With r2SCAN, we obtain for SiGe (110) covered by Pt₂Si an energy per unit interface area of 0.473 J/m^2.